AlB2-type TiB2 (P6/mmm), Se substituting for B, 1 in 16 by PET-OMat-S (machine-learned potential) => substitution energy 5.82 eV
NiAl2O4 (I41/amd), Hf substituting for Ni, 1 in 4 by rMS-RPBEl (remark: doubtful: it includes the strain energy of another functional's geometry) => substitution energy -4.80 eV